* tetragonal Ca2NiWO6 (calcium nickel tungsten oxide) [#87]: DFT-PBE formation energy -2.3 eV per atom
* monoclinic Sr3Si2As4 [#15]: DFT (LDA) (remark: doubtful: it includes the strain energy of another functional's geometry) formation energy -0.9 eV per atom
* MoSiC2 [P-4m2]: DFT-PBEsol formation energy 0.4 eV per atom
* trigonal TiSiC2 [#156], P3m1 order with 12% unlike pairs: revPBE (remark: doubtful: it includes the strain energy of another functional's geometry) formation energy -0.2 eV per atom
* orthorhombic TaRhIrCo intermetallic [#47]: DFT-r2SCAN (remark: doubtful: it includes the strain energy of another functional's geometry) formation energy -0.5 eV per atom
* rhombohedral InGaO3 (indium gallium oxide) [#155]: SCAN (remark: doubtful: it includes the strain energy of another functional's geometry) formation energy -1.9 eV per atom
* tetragonal WTeO6 [#99]: DFT-PBEsol formation energy -1.5 eV per atom
* monoclinic Sn2OF5 [#12]: DFT-PBEsol formation energy -2.3 eV per atom
* orthorhombic CoCuSi2 (cobalt copper silicide) [#31]: DFT-PBE formation energy -0.2 eV per atom
* trigonal Mn3PtAu2Sb3 (manganese platinum gold antimonide) [#156]: DFT-PBEsol formation energy 0.0 eV per atom
* tetragonal Zn4CdSeTe4 [#99]: DFT-PBE formation energy 0.0 eV per atom
* Ca3SO6 [P21/m]: DFT-PBEsol (remark: doubtful: it includes the strain energy of another functional's geometry) formation energy -2.5 eV per atom
* trigonal Li2CaMgAsPO8 [#143]: MACE-MPA-0 (machine-learned potential) formation energy -2.5 eV per atom
* rhombohedral diindium trioxide: DFT-PBE formation energy -1.5 eV per atom [expt.: formation enthalpy -925.92 kJ/mol, or -1.9193 eV/atom (α, 298 K)]
* khatyrkite (Al2Cu): DFT (LDA) formation energy -0.2 eV per atom [expt.: formation enthalpy -9.75 kcal/mol, or -0.141 eV/atom (298 K)]
* NbGe2Sb [P3m1]: rSCAN (remark: doubtful: it includes the strain energy of another functional's geometry) formation energy 0.3 eV per atom
* orthorhombic PdAg7 intermetallic [#25]: DFT-PBEsol formation energy 0.0 eV per atom
* trigonal Al3PAs2 [#156]: MACE-MPA-0 (machine-learned potential) formation energy -0.5 eV per atom
* TaNbCSi [R3m]: DFT (LDA) formation energy -0.5 eV per atom
* trigonal Ag2CoGeO4 [#164]: PBE+D3(BJ) formation energy -0.8 eV per atom
* orthorhombic TaMoPt2 intermetallic [#25]: PBEsol+SOC (remark: doubtful: it includes the strain energy of another functional's geometry) formation energy -0.5 eV per atom
* tetragonal Sr2CaMoO6 (strontium calcium molybdenum oxide) [#87]: DFT (LDA) (remark: doubtful: it includes the strain energy of another functional's geometry) formation energy -3.1 eV per atom
* tetragonal lithium lanthanum double tungstate (LiLaW2O8) [#82]: RPBE (remark: doubtful: it includes the strain energy of another functional's geometry) formation energy -2.4 eV per atom
* hexagonal In2GaAlSe6 (indium gallium aluminum selenide) [#187]: r²SCAN+D3(BJ) (remark: doubtful: it includes the strain energy of another functional's geometry) formation energy -0.6 eV per atom